Simulation summary

Task: estimate the r2SCAN result for orthorhombic ScPtAl [Pnma, No. 62].
Answer: formation energy -1.24 eV/atom

Q: What does r2SCAN+rVV10 give for Ba4SnS5 [I4/m]?
A: The formation energy is -2.02 eV/atom.

Q: What does r2SCAN give for tetragonal Li2SrCoO4 [I-42m, No. 121]?
A: The formation energy is -2.01 eV/atom.

Task: estimate the r2SCAN result for orthorhombic TaNiSi [Pnma, No. 62].
Answer: formation energy -0.71 eV/atom

Q: What does r2SCAN give for PdBe16Sn8Ge7As32 [P2]?
A: The formation energy is -0.21 eV/atom.

Task: estimate the B3LYP result for cubic ScAl26P27 [F-43m, No. 216].
Answer: formation energy -0.96 eV/atom

Task: estimate the r2SCAN result for Sr2PdSn6 [Cmce].
Answer: formation energy -0.52 eV/atom

Q: What does LDA give for B20 PdAl?
A: The formation energy is -0.96 eV/atom.
As measured, PdAl (phase not stated) has a formation enthalpy of -180 kJ/mol.

Task: estimate the r2SCAN result for cubic PbGe7 [P-43m, No. 215].
Answer: formation energy 0.11 eV/atom

Q: What does r2SCAN give for D03 Ta3W [Fm-3m, No. 225]?
A: The formation energy is -0.04 eV/atom.

Task: estimate the HSE06 result for Pb2ZnMnO6 [R3].
Answer: formation energy -1.12 eV/atom

Q: What does HSE06 give for MgB9N [R-3m]?
A: The formation energy is -0.41 eV/atom.

Q: What does rev-vdW-DF2 give for orthorhombic InSbSe3 [Cmc2_1, No. 36]?
A: The formation energy is -0.37 eV/atom.

Q: What does r2SCAN give for tetragonal CeCoSi [P4/nmm, No. 129]?
A: The formation energy is -0.65 eV/atom.

Task: estimate the r2SCAN+rVV10 result for triclinic FeSi8As7S8 [P1, No. 1].
Answer: formation energy -0.26 eV/atom

Task: estimate the r2SCAN result for orthorhombic La3Au4Al4 [Immm, No. 71].
Answer: formation energy -0.81 eV/atom